According to BLYP, K$_{2}$BaIrO$_{5}$ (Immm) (at 4 gigapascals) has an electronic DOS in a window of about ±0.2 eV centered on the Fermi energy of 0.666 states/eV per atom. According to PBEsol, HgCu$_{5}$ (P-62m) has an electronic DOS in a window of about ±0.2 eV centered on the Fermi energy of 0.289 states/eV per atom.